First-principles data

crystal & symmetry & case & functional & remark & result \\
\hline
clausthalite (PbSe) & - & Cr_{i} center & r²SCAN+rVV10 & - & d_min(Cr–Se), q = +2 2.53 Å; d_min(Cr–Se), q = +1 2.61 Å \\
4H-SiC (P63mc) doped with titanium to 3.0×10²¹ cm⁻³ (6.25% of the silicon sites) & - & periodic array of neutral dopants, site beside 4 C (quasi-cubic), at the undoped r2SCAN lattice, site symmetry 3m, no spin-orbit coupling & HSE06 on r²SCAN geometries & not checked against measurements; another form is close in energy, and other methods may prefer it & change in energy on doping of the lowest level arising from the conduction band edge splitting -0.104 eV; unfolding weight of the lowest-energy CBM sublevel 40 %; energy shift on doping of the second-lowest component of the split conduction band minimum -0.053 eV; spectral weight of the second-lowest level of the split conduction band edge 40 %; energy change from undoped to doped crystal for the third-lowest sublevel of the conduction band minimum 0.501 eV; third-lowest split CB-edge level spectral weight 8 % \\
Ni interstitial in a-Si2N2O & - & charge 0, mean over cells & r2SCAN meta-GGA & a learned potential made the glass & Bader charge of nickel (Ni) at the saddle point of the diffusion hop 0.23 e; saddle-point net spin moment for migration 0.0 Bohr magnetons; nearest-neighbor distance of Ni at the transition state of migration 1.94 Å; network deformation energy of the glass in the activated state of the diffusion hop 0.87 eV \\
wurtzite InN & - & Ta_{In} center, charge +2, no free-carrier scattering, 1e20 defects/cm³, averaged over directions & HSE06 (partly with r²SCAN force constants) + T-matrix and Boltzmann transport & the same calculation in r2SCAN missed its lab check on dopants that give free carriers; the defect's scattering is probably a little low; from a small supercell, whose images affect the defect strongly & κL at 200 K 112 W/(m K); κL at 400 K 58.2 W/(m K); κL at 600 K 39.6 W/(m K) \\
rutile MgF2 & P42/mnm & Bi_{Mg} center & HSE06 hybrid DFT & spin-orbit coupling matters here, and is left out; the carriers may be the host's own; a charge may not be stable; the host's gap may be too narrow & transition level ε(+2/+1) measured from the VBM 0.62 eV; transition level ε(+2/+1) measured down from the CBM 8.85 eV \\
amorphous La2Hf2O7 network & - & one H2O molecule, at one cell's lowest site, centred 2.28 Å from the nearest atom of the undisturbed glass, closest contact H to O 1.76 Å & rev-vdW-DF2 on r²SCAN+rVV10 geometries & not checked against measurements; a learned potential made the glass; bonds of the glass change; for the intact gas, which may also react with the glass; the energy may include a settling of the glass; a lower site may be missing & incorporation energy E_inc (free-gas reference, negative means bound) -0.82 eV \\
W diffusion along the coincidence interface of Ru(0001) with bcc Ta(110) & - & matched at 6:5 surface cells, rotated by 19.5°, Ta strained by 0.2% and -1.8% & RPBE & the same calculation in r2SCAN missed its lab check; an idealized interface; metastable, as the host can rebuild around the defect & activation energy for diffusion along [2-1-10] (including any defect formation energy) 3.80 eV; activation energy for diffusion along [01-10] (including any defect formation energy) 3.97 eV; minimum activation energy over directions, referenced to bulk diffusion -1.11 eV; activation energy of the triple product sδD_gb minus that of bulk diffusion (easiest direction) -1.20 eV \\
aniline adsorbed on diamond(111), with one H on each top C atom & - & coverage 1.14 per nm², intact & HSE06-D3//r²SCAN+rVV10 & not checked against measurements & ΔE_ads (negative means binding) -0.55 eV \\